Simulation summary

gaseous Al(OiPr)3, name: triisopropoxoaluminium by ωB97X-D3(BJ) => Al-O distance (center to ligand) 1.690 Å, O-Al-O angle 120 degrees
rearranged form of bare monoclinic HfO2(001), recoil ejection of Hf from the surface, kick along the outward normal to the Hf atom, which has 5 Hf-O bonds to the surface and lies 0.92 Å below the highest atom, 1.06 nm² cell at 0 K, one trajectory after a recoil of 15.09 eV by r2SCAN molecular dynamics (remark: may be off, as the trajectory didn't conserve energy well) => greatest force pulling the Hf back 5.57 eV/Å, rise of the Hf at the greatest force 2.37 Å, angle of its flight from the normal (as the HfO2 comes clear) 23 degrees, kinetic energy of its lateral motion (as the HfO2 comes clear) 0.27 eV, kinetic energy of its rotation and vibration (as the HfO2 comes clear) 0.40 eV, kinetic energy of the slab (as the HfO2 comes clear) 1.55 eV
aqueous conversion of [Bi(C2H3O2)(H2O)6]²⁺ (dodecahedral, singlet, ligand bound by 2 carboxyl O) to [Bi(C2H3O2)(H2O)7]²⁺ (square antiprismatic, singlet, ligand bound by 1 carboxyl O), balanced by liquid water; ligand, in any protonation state: acetate by ωB97M-V/SMD//B3LYP-D4 with no outer waters (remark: not checked against measurements) => standard Gibbs energy change at 25 °C 17.0 kJ/mol
H-passivated Si(111), one H per top Si, reaction Si-H* + MoO2Cl2 → Si-MoO2Cl* + HCl (ligand exchange on a hydrogen-ended surface), 1.15 nm² supercell by HSE06-D3(BJ)//r2SCAN+rVV10 (remark: not checked against measurements) => activation barrier (from the adsorbed state) 1.39 eV, transition-state energy (relative to the separated reactants) 0.90 eV, reverse barrier (from the adsorbed products) 0.87 eV, overall barrier (largest rise from any state to a later one, desorption included) 1.39 eV
hexagonal rhodium monotelluride (#194) by PBEsol + Boltzmann transport (remark: the same calculation in r2SCAN missed its lab check) => phonon-limited resistivity at 295 K (along a) 21.8 μΩ cm, phonon-limited resistivity at 295 K (along c) 19.5 μΩ cm, phonon-limited resistivity at 295 K (averaged over directions) 21.0 μΩ cm
abstraction InF₃(g) + H(g) → InF₂(g) + HF(g) by CCSD(T)//ωB97X-D3(BJ) (remark: the same calculation in ωB97M-V missed its lab check on activation energies; its basis overbinds saddles with such heavy atoms, so the barrier is probably too low) => activation enthalpy at 298 K (from separated reactants, doublet path) 3.9 kJ/mol
a 3-atom Ru cluster on Ir(111), unreacted with the surface by r2SCAN+rVV10 (remark: this method missed its lab check; its magnetic state differs between methods) => energy of the heaped or upright form less the flat-lying form 2.16 eV
vacuum-separated Hf₀.₅Zr₀.₅O₂ (111) slab containing 5 cation layers and constructed from the monoclinic structure (space group P21/c), alternating Hf/Zr layers, coverage of 6 H₂O per 49 Å² surface cell on each side by LDA on r2SCAN+rVV10 geometries (remark: the same calculation in r2SCAN+rVV10 missed its lab check) => surface energy (mean of both faces, relative to the crystal and free H2O at 0 K) -1.26 J/m², energy change from the bare film (per H2O taken up, negative if favorable) -1.447 eV
(101)-oriented α-cristobalite SiO₂ with a single-silanol surface concentration of 4.9 × 10¹⁴ cm⁻², surface O atom (bonded to Si, and to Zr of the adsorbate; 0.2 Å below the adsorbate-free surface's top heavy atom) beside the adsorbed product of the step O-H* + ZrCp(NMe2)3 → O-Zr(C5H5)(NMe2)2* + HNMe2, surface coverage 0.61 nm⁻² by HSE06 ΔSCF on r2SCAN+rVV10 geometries (remark: its lab check passed, but had no case like this; the product may have lower forms) => core-level O 1s binding energy (from the vacuum level of the adsorbate-free surface, calibrated to one measured line) 536.36 eV, core-level O 1s binding-energy shift (relative to the substrate's own line) -1.60 eV
protonolysis reaction SiHCl₃(g) + HN(CH₃)₂(g) → SiHCl₂N(CH₃)₂(g) + HCl(g) by transition-state theory with Eckart tunneling on PBE0-D3(BJ)//ωB97X-D3(BJ) (remark: the same calculation in ωB97M-V missed its lab check on rates) => log10 of the rate constant in cm³ molecule⁻¹ s⁻¹ (100 °C, high-pressure limit) -16.5, log10 of the rate constant in cm³ molecule⁻¹ s⁻¹ (200 °C, high-pressure limit) -16.1, log10 of the rate constant in cm³ molecule⁻¹ s⁻¹ (300 °C, high-pressure limit) -15.8, log10 of the rate constant in cm³ molecule⁻¹ s⁻¹ (400 °C, high-pressure limit) -15.6
the gas-phase dissociation Te(vinyl) → Te + C2H3 by PBE0-D3(BJ)//ωB97X-D3(BJ) (remark: not checked against measurements) => bond dissociation energy at 0 K 2.70 eV
ionizing electron–MnCl(CO) collision in the gas phase that yields the MnCl cation, a neutral CO fragment and 2 free electrons by r2SCAN-D4//ωB97X-D3(BJ) (remark: not checked against measurements) => thermochemical threshold energy at 0 K 8.89 eV
a-Al₂O₃ with OH coverage of 7.2 nm⁻², surface Al atom (bonded to 5 O, and to Cl of the adsorbate; 2.0 Å below the adsorbate-free surface's top heavy atom) beside the adsorbed product of the step O-H* + HfCl4 → O-HfCl3* + HCl, surface coverage 0.90 nm⁻² by PBEsol ΔSCF on r2SCAN+rVV10 geometries (remark: its lab check passed, but had no case like this; one small patch, and a learned potential made the glass; the surface is metastable, as it has a lower form; its calibration, in a metal, may not carry over; the product may have lower forms) => core-level Al 2p3/2 binding energy (from the vacuum level of the adsorbate-free surface, calibrated to one measured line) 79.38 eV
amorphous In-Ga oxide (In:Ga = 1:2), O atom (bonded to 1 In and 2 Ga; to 3 Ga without the defect; 2.80 Å from the defect) at interstitial H (charge -1; as H on metal; nearest metals Ga at 1.5 Å, Ga at 2.2 Å, Ga at 2.8 Å, Ga at 3.1 Å and Ga at 3.7 Å) by r²SCAN (remark: such values missed their lab check; a learned potential made the glass; usually not the lowest form at this charge; includes a lasting rearrangement of the glass; the sign means little, as η is near 1) => quadrupole coupling C_Q of ¹⁷O -4.53 MHz, field-gradient asymmetry η 0.90
gas-phase reaction BCl2(NHiPr) → BHCl2 + HN=CMe2 by PBE0-D3(BJ) (remark: not checked against measurements) => reaction enthalpy at 298 K 222.7 kJ/mol, reaction entropy at 298 K and 1 bar 177 J/(mol K)
CH₂NH(ads) on IrAl(110) with Al/Ir termination by rev-vdW-DF2 => zero-point energy change on adsorption 0.09 eV, net Bader charge on the adsorbate -0.76 e, work function change on adsorption (one adsorbate per 1.02 nm²) -0.46 eV, highest harmonic wavenumber of the adsorbate 3334 cm-1
reactant complex of the gas-phase oxidative addition Rh(C2H4)Cp + CH3OH → RhH(C2H4)(CH3O)Cp, spin singlet by PW6B95-D3(BJ)//ωB97X-D3(BJ) (remark: not checked against measurements) => enthalpy at 298 K relative to the separated reactants -62.0 kJ/mol
gas-phase reaction MgCl(OEt) → MgCl + OEt by ωB97M(2)//PBE0-D3(BJ) (remark: not checked against measurements) => bond dissociation enthalpy at 298 K 380.0 kJ/mol
gas-phase reaction AsEt3 + HF → AsEt2F + C2H6 by transition-state theory on r2SCAN-D4//PBE0-D3(BJ) (remark: not checked against measurements; the barrier from the reactants' complex may be much higher) => log10 of the rate per molecule in s⁻¹ under 100 Pa of the co-reactant (200 °C) -16.7, log10 of the rate per molecule in s⁻¹ under 100 Pa of the co-reactant (300 °C) -13.2, log10 of the rate per molecule in s⁻¹ under 100 Pa of the co-reactant (400 °C) -10.8
aqueous cleavage of the Si-O bond of Si(OH)3-OAs(OH)2 (a cluster model of arsenic-doped oxide) by HF with H3O⁺, 3 additional explicit water molecules, 1 M preassociated etchant, associative pathway by ωB97M-V/SMD//B3LYP-D4 (remark: this method missed its lab check) => Gibbs energy of the reactant complex relative to the separated reactants (25 °C) 15.4 kJ/mol, Gibbs energy of the first transition state relative to the separated reactants (Si-F forms and H transfer, 25 °C) 50.6 kJ/mol, Gibbs energy of the first intermediate relative to the separated reactants (adduct, 25 °C) 13.3 kJ/mol, Gibbs energy of the second transition state relative to the separated reactants (2 H transfers, 25 °C) 42.2 kJ/mol, Gibbs energy of the second intermediate relative to the separated reactants (adduct, 25 °C) 38.2 kJ/mol, Gibbs energy of the third intermediate relative to the separated reactants (adduct, 25 °C) 21.0 kJ/mol
a-InGaZnO₄ (cooling rate 3 K/ps), Ga atom (bonded to 4 O at 1.84 to 1.87 Å), quenched sample no. 2, free of defects by r2SCAN with semicore states (remark: such values missed their lab check; a learned potential made the glass) => quadrupole coupling C_Q of ⁷¹Ga 11.2 MHz
5-layer stack of BN in Ab Ca Ab Ca Ab stacking, site letters run upward through the stack, cations lowercase and anions uppercase by LDA (remark: not checked against measurements) => spacing between the facing atomic planes of layers 1 and 2 (from the bottom) 3.224 Å, spacing between the facing atomic planes of layers 2 and 3 (from the bottom) 3.228 Å, spacing between the facing atomic planes of layers 3 and 4 (from the bottom) 3.228 Å, spacing between the facing atomic planes of layers 4 and 5 (from the bottom) 3.224 Å
β-Si₃N₄(0001) with surface densities of 6.0 nm⁻² for NH₂ and 6.0 nm⁻² for NH, gain peak (mostly the twist of NH2 bonded to two Si; the higher in wavenumber of 2 such) in the infrared difference spectrum (after less before, reacting groups only, field normal to the surface, 20 cm-1 line width) of the step N-H* + MoF6 → N-MoF5* + HF, 1.5 nm² surface cell by r2SCAN+rVV10 (remark: such values missed their lab check in r2SCAN+rVV10; the product may have lower forms) => harmonic wavenumber 1150 cm-1
silylation channel of the gas-phase TaI₅ + Si₂H₆ reaction leading to Ta(SiH₃)I₄ + SiH₃I by r2SCAN-D4//ωB97X-D3(BJ) (remark: not checked against measurements) => reaction enthalpy at 298 K 29.2 kJ/mol
magnesium- and zirconium-codoped wurtzite Al₀.₇₅Sc₀.₂₅N, with 8.33% and 8.33% of cation sites occupied, respectively, σ = 0, single SQS configuration, Al₂₈Sc₁₂Zr₄Mg₄N₄₈ by HSE => longitudinal sound speed along c at open circuit 8.36 km/s
the reaction SiFN(CH3)2* → N(CH3)2* + SiF* on Ni/Si-terminated NiSi(111) by harmonic transition-state theory on optB88-vdW//rev-vdW-DF2 (remark: the same calculation in rev-vdW-DF2 missed its lab check on barriers) => log10 of the backward rate constant in s⁻¹ (300 °C, per site at unit coverages) 5.0
wurtzite cadmium sulfide (#186), point defect Crᵢ by HSE (remark: a lower state may be missing; less sure for a partly filled d or f shell; this method missed its lab check) => transition level above valence band (+2/+1) 1.23 eV, transition level below conduction band (+2/+1) 1.00 eV
Li + Ru system (two neutral atoms in free space), lowest-energy electronic solution found by scalar-relativistic r2SCAN => highest occupied orbital energy (0.1 Å apart) -4.58 eV, highest occupied orbital energy (0.125 Å apart) -4.66 eV, highest occupied orbital energy (0.15 Å apart) -4.74 eV, highest occupied orbital energy (0.2 Å apart) -4.82 eV, highest occupied orbital energy (0.25 Å apart) -4.88 eV, highest occupied orbital energy (0.3 Å apart) -4.76 eV
the aqueous cleavage of the Ti-O bond of TiF3-OTi(OH)3 (a cluster model of TiO2) by HF with H3O⁺, 3 further explicit waters, etchant at 1 mol/L, its parts already together, a path on which the metal first binds the new group by LC-ωPBE-D3(BJ)/SMD//B3LYP-D4 (remark: this method missed its lab check; the metal has fewer neighbors than in many solids, so may react far more easily than its film; the metal may hold too few waters; ωB97M-V's barriers on metals are below measured ones; forms with a further bridge, which can be much lower, were left out) => Gibbs energy barrier at 25 °C (largest rise from the reactants or any minimum reached first) 34.0 kJ/mol, log10 of the Eyring rate per bond in s⁻¹ (25 °C, 1 mol/L of preassociated etchant) 6.8
4H-silicon carbide (#186), N_C-F_C associate, 4H polytype, charge +1, spin 1/2, on the hexagonal site of C and the quasi-cubic site of C, about C1 symmetry, nucleus: Si with 3 C at 1.87 to 1.98 Å, 3.21 Å from the atom with the most spin by HSE (remark: this charge is never the stable one; rough, as it's sensitive to the k-mesh; the isotropic part lacks core polarization) => isotropic ²⁹Si hyperfine coupling a -117 MHz, axial ²⁹Si hyperfine coupling b (A∥ = a + 2b) -10.4 MHz
vacuum-separated ZrO₂ (111) slab containing 3 cation layers and constructed from the monoclinic structure (space group P21/c), surface loading of 4 H₂O for every 49 Å² of each face by r2SCAN+rVV10 (remark: not checked against measurements) => mean bond length of O bound to 3 cations (at the surface) 2.11 Å, mean Bader charge of O bound to 3 cations (at the surface) -1.31 e, mean bond length of O bound to 4 cations (at the surface) 2.19 Å, mean Bader charge of O bound to 4 cations (at the surface) -1.36 e, mean bond length of OH bound to 1 cation (at the surface) 2.13 Å, mean Bader charge of OH bound to 1 cation (at the surface) -0.70 e
one K atom on free-standing pristine monolayer 1T-ZrS2, where it lands by r2SCAN+rVV10 (remark: the spin state depends on the k-mesh) => Hirshfeld moment of K 0.00 μB, net spin moment 1 μB